DFT results

## S₂Se₉Y₆ (space group Pm)
r2SCAN results
density: 5.49 g/cm³
energy above competing phases: 57 meV/atom
cohesive energy: 5.06 eV/atom

## As₂CrO₇ (space group P1)
r2SCAN+U results
largest atomic moment: 1.72 μB
magnetisation: 0.20 T
lead of parallel spins over the best other order: 3 meV per magnetic atom